RbAgS3 [C2/c], (001) surface, 10.5 Å film / HSE / mean distance to the nearest neighbour: 2.384 Å / distance between the film's outermost nuclei: 9.768 Å / shortest distance between two atoms: 2.070 Å
W2CrTeO12 [P1], neutral W vacancy (5-fold site), 32-atom cell / HSE / mean outward shift of the defect site's first shell of neighbours: 0.025 Å / largest shift of a host atom: 0.181 Å
Sc3GeS2 [P-3m1], Bi(Ge), 1/4 substitution / LDA (remark: doubtful: it includes the strain energy of another functional's geometry) / substitution energy: 0.56 eV
BaIrCu [C2/m], La(Ba), 1/12 substitution / BEEF-vdW (remark: doubtful: it includes the strain energy of another functional's geometry) / substitution energy: -0.58 eV
NiAsS [Pca21], (010) surface, 5.6 Å film / BEEF-vdW / density of states within about 0.2 eV of the Fermi level: 0.898 states/eV per atom
alpha-Ga2O3 [R-3c], W(Ga), 1/16 substitution / SCAN+rVV10 / net spin moment of the cell: 2.926 μB / largest spin moment on one atom: 2.194 μB
Mg2Ga [R32], (10-10) surface plane, 9.2 Å thick film / SCAN+rVV10 (remark: doubtful: it includes the strain energy of another functional's geometry) / surface energy: 0.84 J/m²
HfTi3Mo4C8 [P-1], Si(C) (site 2 of 3), 1/24 substitution / TM (remark: doubtful: it includes the strain energy of another functional's geometry) / substitution energy: 2.85 eV
Nb3SiN [Cmcm], (110) surface plane, 9.4 Å thick film / r²SCAN / work function: 3.79 eV
W2Mo2Se3Te5 [P3m1], neutral Te vacancy (site 1 of 5), 36-atom cell, from the pure elements / rev-vdW-DF2 / formation energy: 2.62 eV
MgYPt2 [P4/mmm] / PET-MAD-S 1.6 (machine-learned potential) (remark: doubtful: it relaxed to a cell whose proportions differ from the given one's by over 8%) / lowest optical phonon at the zone centre (negative if imaginary): 77.14 cm⁻¹
Cu2GeSeTe2 [Cmc21], neutral Te vacancy, 36-atom cell / HSE / computed widest gap near the Fermi level: 0.404 eV / computed gap between filled and empty levels: 0.404 eV
Na2BaSiSe4 [I-42m], (100) surface plane, 7.4 Å thick film / GGA-PBEsol / electron affinity: 3.52 eV
BaTa2O6 [P-31m], Ru(Ta), with 16.7% ruthenium / LAK / net spin moment of the cell: 3 μB / largest spin moment on one atom: 2.235 μB
Pb5S2I6 [C2/m] / HSE / mean electron effective mass: 0.44 electron masses
V4Pd3AuNi16 [P-43m] / PET-OMat-S (machine-learned potential) / shear modulus (Hill average): 96.71 GPa / Young's modulus (Hill average): 248.6 GPa / highest zone-centre vibration of the computed cell: 435.4 cm⁻¹ / energy of mixing from VPdNi4 and VAuNi4 in the F-43m structure: -1.671 meV/atom / Poisson's ratio (Hill average): 0.285 / longitudinal speed of sound in a polycrystal: 5.800 km/s
CaHgBr2 [R-3m], (11-20) surface plane, 4.1 Å thick film / HISS (remark: doubtful: it includes the strain energy of another functional's geometry) / surface energy: 0.14 J/m²
cubic PdSe2, Zn(Pd), 1/8 substitution / HISS / density of states within about 0.4 eV of the Fermi level: 0.380 states/eV per atom
Pt2S2SeTe [Cm], neutral Se-on-Te antisite (site 2 of 2), 36-atom cell, from the pure elements / rVV10 / formation energy: -0.10 eV
Mg2RuGa [P63/mmc] / optB88-vdW / computed band gap: 0.00 eV
EuFe5 [P6/mmm] / TASK / net magnetic moment: 3.25 μB per atom
FeRh5Ga4 [P4/mmm], (110) surface plane, 8.4 Å thick film / GGA-PBEsol / density of states within about 0.2 eV of the Fermi level: 0.507 states/eV per atom / spin polarisation near the Fermi level: -3.45 % / largest spin moment on one atom: 3.247 μB
TaNbVWTe8 [Cm] / PBEsol+DMFT / largest lasting moment of a d shell in the paramagnet: 1.060 μB / largest instantaneous moment of a d shell: 2.122 μB / mass enhancement of the quasiparticles: 1.519
Y2Sc3InN6 [P2/m], Sc(Y)^0, 24-site supercell, all Δμ = 0 relative to the elemental phases / MS2 (remark: doubtful: it includes the strain energy of another functional's geometry) / formation energy: -0.45 eV
MgCuSnS4 [Imma], S(Cu)^0, 28-site supercell, all Δμ = 0 relative to the elemental phases / GGA-PBEsol / formation energy: 1.58 eV
ZrTe2 [P63mc], Sb(Te) (site 2 of 2), 1/16 substitution / r2SCAN+D3(BJ) / lattice constant a: 3.977 Å / lattice constant c: 13.60 Å / mean distance from the doped site to its 3 nearest neighbours: 2.890 Å / change in volume per atom: -1.391 %
RbAlS2 [Ama2], S(Al)^0, periodic cell with 48 atoms / r²SCAN / net spin moment of the cell: 1 μB / largest spin moment on one atom: 0.262 μB
Ti8C2N3 [C2/m], Vac(Ti)^0 (next to 1 C and 3 N), 26-site supercell, all Δμ = 0 relative to the elemental phases / LDA (remark: doubtful: it includes the strain energy of another functional's geometry) / formation energy: 4.72 eV
WPd4, (001) film, about 8 Å thick, with Pt for the outermost Pd / GGA-PBEsol / work function: 5.41 eV
Mg3Pd2AuGa3 [P-62m], Vac(Ga)^0, 27-site supercell, all Δμ = 0 relative to the elemental phases / r²SCAN (remark: doubtful) / formation energy: 1.07 eV
Y7PbN8 [Fmmm], close pair / MS0 (remark: doubtful: it includes the strain energy of another functional's geometry) / interaction energy of the pair (negative for attraction): 0.036 eV
V6MoMn [P4/mmm] / r2SCAN+rVV10 / volume: 13.0 Å³ per atom